{"formula": "pristine (010) facet of β-phase Ga2O3", "case": "surface Ga atom (bonded to 3 O, and to Cl of the adsorbate; 0.1 Å above the adsorbate-free surface's top heavy atom; Ga-O 1.82 to 1.91 Å, Ga-adsorbate Cl 2.22 Å) beside reacted HfCl4 (split into Cl3Hf (on Ga and O) and Cl (on Ga)), surface coverage 0.73 nm⁻²", "xc": "PBEsol ΔSCF on r2SCAN+rVV10 geometries", "remark": "its lab check passed, but had no case like this; the surface is metastable, as it has a lower form; other products may be lower", "gallium 2p3/2 core-electron binding energy shift (ΔCEBE) from the same level in the substrate [eV]": 0.69}